compound	space group	case	method	remark	work function φ [eV]
orthorhombic Ni$_5$ZrB$_2$	Immm, #71	(100) surface plane, 6.7 Å thick	r2SCAN+SOC	-	4.44
trigonal Cu$_2$Ag	P$\bar{3}$m1, #164	(11$\bar{2}$0) surface plane, 5.4 Å thick	LDA	-	4.47
tetragonal MoW$_2$Ge$_3$Si$_3$	I4mm, #107	(110) surface plane, 6.9 Å thick	HSE06	-	4.36
orthorhombic Zn$_2$NiPd$_3$	Cmmm, #65	(010) surface plane, 6.3 Å thick	HSE06	doubtful	4.50
orthorhombic NiPd$_2$	Immm, #71	(110) surface plane, 10.8 Å thick	r2SCAN+rVV10	-	4.92
trigonal Ti$_6$N$_2$O	P$\bar{3}$1m, #162	(10$\bar{1}$0) surface plane, 8.9 Å thick	r2SCAN+D3(BJ)-ATM	-	3.11
Ta6Nb	-	(100) film, about 10 Å thick ({210} on the underlying cubic axes), with Zr for the outermost Ta	PBEsol	-	3.65
CuNiCoTi	-	(110)-oriented film, approximately 8 Å thick, with Mo on the outermost Cu sites	HISS	-	4.29
Y4PtIn3	P4/mmm	(110) surface, 12.5 Å film	r²SCAN	-	3.50
Sc4HfCu5	P4/mmm	(101) surface, 9.4 Å film	HSE06	-	3.64
rhombohedral InZnAuBa	R3m, #160	(11$\bar{2}$0) surface plane, 11.4 Å thick	PBEsol	-	3.31
orthorhombic PtSbSe	Pmn2$_1$, #31	(010) surface plane, 10.3 Å thick	r2SCAN+D3(BJ)	-	4.45
tetragonal ZnLaCa	I4mm, #107	(110) surface plane, 5.1 Å thick	PBEsol	-	3.07
ZnPt$_2$Ge$_2$	-	(11$\bar{2}$0)-oriented film, ~9 Å thick, indexed on the ordered crystal's axes, outermost Pt replaced by Pd	HISS	-	4.59
CaNbRh2	P4/mmm	(110) surface, 6.7 Å film	r²SCAN	-	3.64
tetragonal Ga$_3$VNb$_4$	I4/mcm, #140	(101) surface plane, 4.4 Å thick	PBEsol	-	4.01
rhombohedral LiK$_5$Sb$_2$	R$\bar{3}$m, #166	(10$\bar{1}$0) surface plane, 8.6 Å thick	SG4	-	2.31
cubic Al$_2$CuRu	Fm$\bar{3}$m, #225	(110) surface plane, 4.2 Å thick	PBEsol	-	4.53
Ir2Ni5Ga	Fmmm	(110) surface, 6.3 Å film	HSE06	doubtful	4.62
orthorhombic NiLaGe$_2$	Pnma, #62	(001) surface plane, 10.5 Å thick	PBEsol	-	3.80
monoclinic Zn$_2$Au$_5$	C2/c, #15	(001) surface plane, 3.7 Å thick	vdW-DF2	-	4.32
HfSi	-	(001) film, about 8 Å thick, with Pt for the outermost Hf	LDA	-	5.04
β-Mn-type Ag$_2$Pd$_3$S	-	(001) surface plane, 7.2 Å thick	r²SCAN	-	4.79
hexagonal Sn$_3$Ni$_2$RhSc$_3$	P$\bar{6}$2m, #189	(10$\bar{1}$0) surface plane, 18.8 Å thick	r²SCAN	-	3.78
BiTaTi$_2$	-	(110)-oriented film, approximately 12 Å thick, with Sb on the outermost Bi sites	HSE12s	-	4.27
orthorhombic Al$_3$Ru$_6$Nb$_2$Ti	Immm, #71	(001) surface plane, 19.4 Å thick	HSE06	-	4.54
monoclinic RbO$_3$	P2$_1$/c, #14	(010) surface plane, 14.1 Å thick	PBEsol	-	4.01
monoclinic Au$_8$Pd$_3$	C2/m, #12	(100) surface plane, 8.6 Å thick	HSE06	-	5.13
monoclinic ReW$_2$S$_3$Se$_3$	Cm, #8	isolated sheet, 1 layer thick	r2SCAN+D3(BJ)	doubtful	3.69
Mg2In5Bi	Pbam	(100) surface, 13.6 Å film	HSE06	doubtful: the cells may differ in a second way, such as a distortion that only some of them made, so their differences needn't come from the stated change	3.87
orthorhombic Sn$_3$ScMg$_2$	Cmmm, #65	(010) surface plane, 7.1 Å thick	BEEF-vdW	doubtful	4.14
rhombohedral Al$_2$Cu$_4$Ni	R3m, #160	(11$\bar{2}$0) surface plane, 6.6 Å thick	LDA	-	4.39